With GGA-PBEsol, we obtain for Ga2SrBa2 (P-3m1, no. 164) a volume of 36.2 Å³ per atom.